Calculated properties

A surface Co atom (bonded to 9 Co, and to Cl and Mo of the adsorbate; 0.2 Å above the adsorbate-free surface's top heavy atom) beside the adsorbed product of the step MoO2Cl2 → MoOCl2* + O* on clean Co(0001) surface (coverage 1.19 per nm²) was studied in PBEsol ΔSCF on r2SCAN+rVV10 geometries (remark: its lab check passed, but had no case like this; the product may have lower forms; about the mean of a spin-split line), where its Co 2p3/2 relative binding energy (substrate line set to zero) equals -0.14 eV.

A surface Co atom (bonded to 7 Si, and to Al of the adsorbate; 0.6 Å below the adsorbate-free surface's top heavy atom; one of 3 alike) beside reacted AlMe3 (split into CH3Al (on Co and Si) and 2 × CH3 (on Si)) on (111)-oriented CoSi2 with a bare surface ending in the atomic planes Si, Co, Si (coverage 0.91 per nm²) was studied in r2SCAN ΔSCF on r2SCAN+rVV10 geometries (remark: its lab check passed, but had no case like this; other products may be lower), where its Co 2p3/2 relative binding energy (substrate line set to zero) equals -0.32 eV, its initial-state part of BE(Co 2p3/2) − BE(substrate Co 2p3/2) equals -0.18 eV and its Co 2p3/2 final-state shift vs. the substrate line equals -0.14 eV.